Computed values

Crystal & Symmetry & Case & Method & Remark & Result \\
\hline
adsorbed SiClI on Si-terminated CoSi2(111) & - & - & rev-vdW-DF2 & - & net QTAIM charge on the adsorbate 0.01 e; ΔΦ_ads at an area of 1.12 nm² per adsorbate -0.01 eV; top harmonic vibrational frequency of the adsorbed species 506 cm-1 \\
BBr3 adsorbed on Mo(110) & - & - & detailed balance with unit sticking on rev-vdW-DF2 & this method missed its lab check on binding energies; some starts fell apart, so it may be short-lived & desorption rate constant at 200 °C, log10(k/s⁻¹) 8.2; desorption rate constant at 300 °C, log10(k/s⁻¹) 9.5; desorption rate constant at 400 °C, log10(k/s⁻¹) 10.5 \\
Zr monomer on Co(0001) & - & - & r2SCAN+rVV10 & this method missed its lab check on metal adatoms & ΔE_ads from the free atom (negative = exothermic) -6.072 eV \\
anatase TiO2 & I41/amd & N on O's site, in its lowest form at each charge & HSE06 & not checked against measurements & lowest principal value of the elastic dipole tensor for q = -1, EF = E_VBM (positive = expansive) 0.7 eV; middle of the three eigenvalues of the elastic dipole P, charge state q = -1, Fermi level pinned at the VBM, P > 0 for expansion 2.9 eV; maximum eigenvalue of the elastic dipole tensor Pij for q = -1 and EF = E_VBM (positive = expansive) 6.4 eV \\
interstitial H in amorphous InGaZnO4 of low density (5.53 g/cm³) & - & 168-atom sample no. 4 & HSE06 (relaxed in HSE06) & a learned potential made the glass; the activation energy is too high, to judge by measurements; corrected for the glass's own relaxation & Em (long-range, from the deepest site), q = +1 1.33 eV \\
rearranged hydroxylated hexagonal La2O3(0001) surface with OH groups, after substitution of F for 10.0 OH per nm² & - & reaction OH(surface) + 1/2 F2(g) → F(surface) + 1/2 O2(g) + 1/2 H2(g), cell area 1.20 nm² & HSE06//r2SCAN+rVV10 & not checked against measurements; a rebuilt layer, which a real surface needn't reach & avg. reaction energy, zero to current coverage -1.10 eV \\
RuO2* → RuO* + O* on Ru(0001) precovered with 3.9 CO/nm² & - & A = 1.02 nm² & RPBE//rev-vdW-DF2 & any barrier to entering the layer is left out & transition-state level on the energy profile, with the gas-phase reactant as zero -2.62 eV \\
Al(N(CH3)2)F2 on the Al/Ir-terminated IrAl(110) surface & - & - & optB88-vdW//rev-vdW-DF2 & the same calculation in rev-vdW-DF2 missed its lab check & adsorption energy, with more negative values meaning stronger binding -2.73 eV; reaction energy of formation from solid aluminum and the gases CH4, NH3, HF and H2 -4.06 eV \\
monoclinic HfO2 & - & Au at the Hf position (Au_{Hf}), total spin moment of 1 μB in the -2 charge state and 0 μB in the -3 charge state & HSE06 & it has rearranged away from the named sites; the host also self-traps holes; such energies were too low in their lab check & vertical emission energy for radiative hole capture at charge state -3 1.45 eV; E_opt (vertical), hole photoionization to the valence band from charge -2 5.22 eV \\
silicon-doped HfO2 in the polar Pca2_1 phase, Si on 6.25% of cation sites & - & -3% biaxial strain relative to the polar phase's (001) plane, lowest-energy orientation for this phase, one Hf30Si2O64 SQS cell & r2SCAN+rVV10 & - & cell volume divided by the number of cation sites 32.65 Å3; σ∥ (mean in-plane stress, tensile positive) -2.3 GPa \\
atomic Br adlayer on Si-terminated Mo3Si(110) & - & A = 1.35 nm² & rev-vdW-DF2 & the surface itself rearranges; lies above a mixture of thinner and denser layers in rev-vdW-DF2 & work function at an adsorbate density of 9.6 nm⁻² 5.39 eV; mean atoms-in-molecules (Bader) net charge per adsorbate at 9.6 per square nanometre -0.50 e \\
diamond cubic Si & Fd-3m & Al on Si's site next to B on Si's site, charge -1, spin 1/2, about C3v symmetry & DD-PBE0 on HSE06 geometries & probably depends on the cell's size & combined contribution of all aluminum atoms to the net spin magnetisation 0.08 electrons; combined contribution of all boron atoms to the net spin magnetisation 0.18 electrons; combined contribution of all silicon atoms to the net spin magnetisation 0.74 electrons \\